According to DFT (r2SCAN), Sn substituting for V in CV2 (P-3m1) (8.33% Sn) (remark: doubtful: the average over energy may be far from the value at the Fermi level itself, and can even change the other way) has a density of states within about 0.4 eV of the Fermi level of 0.539 states/eV per atom.
At the hybrid DFT (HSE06) level, AuIn3 (100) (Pmmn) (10.4 Å film) (remark: doubtful: it includes the strain energy of another functional's geometry) shows a surface energy of 0.56 J/m².
At the r2SCAN+SOC level, a neutral Ti-on-Ru antisite (site 2 of 3) in Ti3Ta2NbRu6 (I4mm) (24-atom cell, from the pure elements) shows a formation energy of 0.10 eV.
At the hybrid DFT (HSE06) level, a (100) thin film of Rb2NbO3F (about 10 Å thick, with K for the outermost Rb) shows a calculated band gap of 2.08 eV.
According to PET-OMAD-S (machine-learned potential), Ba3Sr2Ca (Cmmm) has a bulk modulus of 10 GPa.
According to Stillinger-Weber (force field), ordered Cd0.8Hg0.2S (Imm2) has a bulk modulus of 62 GPa.
According to DFT (r2SCAN), a neutral In-site vacancy (V_{In}) (site 4 of 4) in In4Al3P7 (R3m) (42-atom cell) has a mean outward shift of the defect site's first shell of neighbours of -0.203 Å and a largest shift of a host atom of 0.306 Å.
At the BEEF-vdW level, BaMnFeP2 (100) (I-4m2) (7.6 Å film) (remark: doubtful: it includes the strain energy of another functional's geometry) shows a surface energy of 1.14 J/m².
At the r2SCAN+SOC level, Sn replacing Ta (Sn_{Ta}) (site 2 of 2) in HfTa2NbC4 (Pmm2) (1 in 8) shows a density of states within about 0.4 eV of the Fermi level of 0.282 states/eV per atom.
At the DFT (r2SCAN) level, CoPd2 (001) (C2/m) (11.9 Å film) shows a density of states within about 0.2 eV of the Fermi level of 0.753 states/eV per atom, a spin polarisation near the Fermi level of -66.58 % and a largest spin moment on one atom of 2.271 μB.
At the SOGGA level, Hg replacing Na (Hg_{Na}) in Na2AgP (Cmcm) (1 in 16) (remark: doubtful: it includes the strain energy of another functional's geometry) shows a substitution energy of 1.16 eV.
At the DFT (LDA) level, a neutral Ti-site vacancy (V_{Ti}) in ordered Zr0.75Ti0.25N (Cmmm) (32-atom cell, from the pure elements) (remark: doubtful: it includes the strain energy of another functional's geometry) shows a formation energy of 3.52 eV.
At the DFT (r2SCAN) level, Sr2FeTaO6 (010) (P2_1/c) (11.2 Å film) (remark: not the ground state) shows an electron affinity of 4.17 eV.
At the hybrid DFT (HSE06) level, Cs2BaI4 (001) (C2/m) (9.3 Å film) shows an ionization energy of 6.10 eV.
At the hybrid DFT (HSE06) level, Cs2PdTeSe (Pmc2_1) shows a density of 5.376 g/cm³, a mean distance to the nearest neighbour of 2.906 Å, a lattice constant a of 3.960 Å, a lattice constant b of 6.938 Å, a lattice constant c of 13.02 Å and a mean distance from Te to its 2 nearest neighbours of 2.633 Å.
At the HISS+SOC level, Al3B2P4As (Cm) (remark: doubtful) shows an electron effective mass of 0.31 electron masses.